Computed values

orthorhombic CuSbTeSe (Pnma, #62) by r2SCAN with independent particles and HSE06's gap → spread of the onset of absorption between polarisations 0.13 eV, electronic permittivity by independent particles 13.80, limiting solar efficiency of a film 30 nm thick 16.0 %, absorption coefficient at 589 nm 34.85 per μm
monoclinic CsGeTe2 (P2_1/c, #14), temperature: 300 by r2SCAN+rVV10 → lattice thermal conductivity along c at 300 K by the Boltzmann equation in r2SCAN 0.59 W/(m K)
triclinic NO3CBF4 (P-1, #2) by r2SCAN+rVV10 → density 2.11 g/cm³, energy above competing phases 26 meV/atom, cohesive energy 4.89 eV/atom
trigonal GaInPtCa2As3 (P3m1, #156) by r2SCAN+rVV10 → shear modulus 33 GPa, Young's modulus 84 GPa
rhombohedral Bi12O20C (R3, #146), wavelength: 248, thickness: 2000, diameter: 50, bias: 3, gap: HSE06, bands: semilocal by a photodiode's simulation (drift-diffusion, with HSE06's gap and AMSET on r2SCAN's bands) → photodiode bandwidth 0.61 GHz, quantum efficiency at 248 nm 100 %, bandwidth-efficiency product 0.61 GHz, saturation current density 97.6 A/cm²
orthorhombic V5B6 (Cmmm, #65) by DFT (r2SCAN) → product of λ and the phonons' mean square energy in r2SCAN, with any correction for spin-orbit coupling 629 meV², logarithmic mean energy of the phonons that couple in r2SCAN, with any correction for spin-orbit coupling 43.2 meV
trigonal Al4Be16Rh3Os (P3m1, #156) by DFT (r2SCAN) → energy of formation -0.5 eV per atom
Ta2PtC (P63/mmc) by DFT (r2SCAN) → energy of formation -0.7 eV per atom
Sr2AgHg2V3O12 (I41/acd), (110) surface by DFT (r2SCAN) (remark: perhaps lowered by a distortion) → surface energy 1.0 J/m²
orthorhombic MoO3 (Amm2, #38) by r2SCAN+rVV10 → density 4.23 g/cm³, energy above competing phases 30 meV/atom, cohesive energy 5.70 eV/atom [lab value: MoO3 (Pnma): density = 4.696 g/cm³ (299 K); MoO3 (rhombic, Pnma): cohesive energy = 5.5367 eV per atom (0 K)]
orthorhombic Sn5SeS4 (Cmc2_1, #36), temperature: 600, bands: hse06, carriers: holes, doping: 19 by AMSET without the carriers' screening of phonons (r2SCAN's bands fitted to HSE06's, with spin-orbit coupling) → mobility of holes at 600 K by AMSET 24 cm²/(V s), mobility of holes at 600 K by AMSET along the second-best axis 14 cm²/(V s), share of polar phonons in the pure crystal's scattering of holes at 600 K 86 %, rate at which polar phonons scatter holes in the pure crystal at 600 K 131.1 per ps, mobility with 10¹⁹ holes per cm³ at 600 K by AMSET 22 cm²/(V s), conductivity with 10¹⁹ holes per cm³ at 600 K by AMSET 35 S/cm
SnSe2 (R-3m) by G₀W₀@r2SCAN (with r2SCAN's spin-orbit coupling added) → calculated least direct gap by G0W0 with spin-orbit coupling 1.36 eV, calculated excess of the least direct gap over the band gap by G0W0 with spin-orbit coupling 0.20 eV
triclinic Mn5Zn3O8 (P1, #1) by r2SCAN+U → net moment 0.3 μB per atom
cubic Laves phase Cr2Ta by G₀W₀@r2SCAN → lifetime of electrons at 2 eV by G0W0 5.0 fs, inelastic mean free path of electrons at 2 eV by G0W0 1.2 nm, inelastic mean free path of electrons at 5 eV by G0W0 0.6 nm, lifetime of holes at 2 eV by G0W0 7.7 fs, inelastic mean free path of holes at 2 eV by G0W0 1.2 nm
ZnAl5As6 (P31m), (21-30) surface by DFT (r2SCAN) → surface energy 0.8 J/m²
HfGe4S6 (P-1) by r2SCAN+rVV10 → bulk modulus 21 GPa
YIn11N12 (Cmc21) by r2SCAN+rVV10 → shear modulus 52 GPa, Young's modulus 138 GPa
In6Te5 (R-3m) by r2SCAN+rVV10 → bulk modulus 31 GPa
hexagonal SnFe3 by phonons alone in PBEsol, with the spins held in order, at 300 K → phonon-limited resistivity at 300 K 21.07 μΩ cm, phonon-limited mean free path of electrons at 300 K 7.7 nm
monoclinic CdLuF5 (Cc, #9) by PBE0 → net moment 0.0 μB per atom
Sn3WO6 (P21/m), (11-2) surface by DFT (r2SCAN) (remark: perhaps lowered by a distortion) → surface energy 0.3 J/m²
LuW2C3 (P63/mmc) by linear response in r2SCAN → electron-phonon coupling λ 0.62
Mg8GeSb (Pmmm), spin-orbit: if heavy by Ziman's formula (on r2SCAN's electron-phonon coupling, with PBEsol's spin-orbit correction) → rise of the phonon-limited resistivity with temperature at 300 K in r2SCAN, with any correction for spin-orbit coupling 0.364 % per K
tetragonal MnThSbN (P4/nmm, #129) by DFT (r2SCAN) → largest atomic moment 4.06 μB, magnetisation 0.00 T, lead of parallel spins over the best other order -340 meV per magnetic atom